Calculations on wurtzite GaN with 8.33% of the anions replaced by As (Ga<sub>48</sub>N<sub>44</sub>As<sub>4</sub> cell at its equilibrium lattice parameters) with r2SCAN (remark: not checked against measurements) yield an electromechanical coupling kt² of 1.2 %.
With PBEsol, we obtain for wurtzite AlN doped with 41.7% Gd on the cation sites (cell and ions relaxed to zero stress, single Al<sub>28</sub>Gd<sub>20</sub>N<sub>48</sub> SQS cell) (remark: the same calculation in r2SCAN+rVV10 missed its lab check) an electromechanical coupling kt² of 13.2 %.
Calculations on wurtzite GaN doped with 50% Er on the cation sites (cell and ions relaxed to zero stress, single Ga<sub>24</sub>Er<sub>24</sub>N<sub>48</sub> SQS cell) with LDA (remark: not checked against measurements) yield an electromechanical coupling kt² of 20.9 %.
With PBEsol, we obtain for GaN (wurtzite), Ca content 25% and Ti content 25% of cation sites (cell and ions relaxed to zero stress, single Ga<sub>24</sub>Ca<sub>12</sub>Ti<sub>12</sub>N<sub>48</sub> SQS cell) (remark: not checked against measurements) an electromechanical coupling kt² of 8.7 %.
With PBEsol, we obtain for wurtzite GaN with Sc on 16.7% of the cation sites ((0001) film at +1% biaxial strain, one quasi-random Ga40Sc8N48 cell) (remark: not checked against measurements) an electromechanical coupling kt² of 5.9 %.
Calculations on wurtzite Al0.67Sc0.33N with Zn on 4.17% of the cation sites and O on 4.17% of the anion sites (stress-free, one quasi-random Al30Sc16Zn2N46O2 cell) with r²SCAN+rVV10 (remark: this method missed its lab check) yield an electromechanical coupling kt² of 25.5 %.
Calculations on Al<sub>0.75</sub>Sc<sub>0.25</sub>N (wurtzite), Ca content 8.33% and Hf content 8.33% of cation sites (cell and ions relaxed to zero stress, single Al<sub>28</sub>Sc<sub>12</sub>Hf<sub>4</sub>Ca<sub>4</sub>N<sub>48</sub> SQS cell) with PBEsol (remark: the same calculation in r2SCAN+rVV10 missed its lab check) yield an electromechanical coupling kt² of 26.4 %.
With r2SCAN, we obtain for wurtzite AlN doped with 50% Er on the cation sites (cell and ions relaxed to zero stress, single Al<sub>24</sub>Er<sub>24</sub>N<sub>48</sub> SQS cell) (remark: the same calculation in r2SCAN+rVV10 missed its lab check) an electromechanical coupling kt² of 21.7 %.
With LDA, we obtain for wurtzite GaN doped with 16.7% In on the cation sites (cell and ions relaxed to zero stress, single Ga<sub>40</sub>In<sub>8</sub>N<sub>48</sub> SQS cell) (remark: not checked against measurements) an electromechanical coupling kt² of 2.1 %.
With PBEsol, we obtain for wurtzite GaN doped with 33.3% Y on the cation sites ((0001) film, -3% biaxial strain, one Ga<sub>32</sub>Y<sub>16</sub>N<sub>48</sub> SQS) (remark: not checked against measurements) an electromechanical coupling kt² of 3.1 %.
With HSE06, we obtain for wurtzite Al<sub>0.67</sub>Sc<sub>0.33</sub>N doped with 8.33% Lu on the cation sites (cell and ions relaxed to zero stress, single Al<sub>28</sub>Sc<sub>16</sub>Lu<sub>4</sub>N<sub>48</sub> SQS cell) (remark: the same calculation in r2SCAN+rVV10 missed its lab check) an electromechanical coupling kt² of 23.7 %.
Calculations on AlN (wurtzite), Mg content 8.33% and Si content 8.33% of cation sites ((0001) film, -2% biaxial strain, one Al<sub>40</sub>Mg<sub>4</sub>Si<sub>4</sub>N<sub>48</sub> SQS) with r²SCAN+rVV10 (remark: this method missed its lab check) yield an electromechanical coupling kt² of 3.7 %.
Calculations on wurtzite Al<sub>0.75</sub>Sc<sub>0.25</sub>N with Be on 2.08% of the cation sites and O on 2.08% of the anion sites (cell and ions relaxed to zero stress, single Al<sub>35</sub>Sc<sub>12</sub>BeN<sub>47</sub>O SQS cell) with r2SCAN (remark: the same calculation in r2SCAN+rVV10 missed its lab check) yield an electromechanical coupling kt² of 15.5 %.
With r²SCAN+rVV10, we obtain for wurtzite GaN doped with 16.7% La on the cation sites ((0001) film, +2% biaxial strain, one Ga<sub>40</sub>La<sub>8</sub>N<sub>48</sub> SQS) (remark: not checked against measurements) an electromechanical coupling kt² of 3.7 %.
With r²SCAN+rVV10, we obtain for wurtzite Zn<sub>0.67</sub>Mg<sub>0.33</sub>O with 6.25% uncompensated vacancies on the oxygen sublattice (cell and ions relaxed to zero stress, single Zn<sub>32</sub>Mg<sub>16</sub>O<sub>45</sub> SQS cell) (remark: not checked against measurements) an electromechanical coupling kt² of 11.5 %.
With r2SCAN, we obtain for wurtzite GaN with Y on 16.7% of the cation sites ((0001) film at -1% biaxial strain, one quasi-random Ga40Y8N48 cell) (remark: not checked against measurements) an electromechanical coupling kt² of 3.4 %.
Calculations on wurtzite GaN with Mg on 8.33% of the cation sites and Ti on 8.33% of the cation sites ((0001) film at 0% biaxial strain, one quasi-random Ga40Mg4Ti4N48 cell) with PBEsol (remark: not checked against measurements) yield an electromechanical coupling kt² of 2.5 %.
With HSE06, we obtain for wurtzite AlN with La on 4.17% of the cation sites (stress-free, one quasi-random Al46La2N48 cell) (remark: the same calculation in r2SCAN+rVV10 missed its lab check) an electromechanical coupling kt² of 7.0 %.
With LDA, we obtain for wurtzite AlN doped with 8.33% B on the cation sites (cell and ions relaxed to zero stress, single Al<sub>44</sub>B<sub>4</sub>N<sub>48</sub> SQS cell) (remark: the same calculation in r2SCAN+rVV10 missed its lab check) an electromechanical coupling kt² of 6.9 %.
Calculations on wurtzite AlN with Sr on 4.17% of the cation sites and Hf on 4.17% of the cation sites (stress-free, one quasi-random Al44Sr2Hf2N48 cell) with r2SCAN (remark: the same calculation in r2SCAN+rVV10 missed its lab check) yield an electromechanical coupling kt² of 7.9 %.
Calculations on AlN (wurtzite, P6_3mc) ((0001) film, biaxial in-plane strain of +1%) with PBEsol (remark: the same calculation in r2SCAN+rVV10 missed its lab check) yield an electromechanical coupling kt² of 10.0 %.
With r2SCAN, we obtain for wurtzite AlN with Zn on 12.5% of the cation sites and compensating vacancies on 4.17% of the N sites (cell and ions relaxed to zero stress, single Al<sub>42</sub>Zn<sub>6</sub>N<sub>46</sub> SQS cell) (remark: the same calculation in r2SCAN+rVV10 missed its lab check) an electromechanical coupling kt² of 6.5 %.
With LDA, we obtain for wurtzite AlN with Sc on 25% of the cation sites, with the dopants filling whole columns along c (stress-free, Al36Sc12N48 cell) (remark: the same calculation in r2SCAN+rVV10 missed its lab check) an electromechanical coupling kt² of 18.0 %.
With r2SCAN, we obtain for AlN (wurtzite), Zn content 8.33% and Ge content 8.33% of cation sites (cell and ions relaxed to zero stress, single Al<sub>40</sub>Zn<sub>4</sub>Ge<sub>4</sub>N<sub>48</sub> SQS cell) (remark: the same calculation in r2SCAN+rVV10 missed its lab check) an electromechanical coupling kt² of 5.1 %.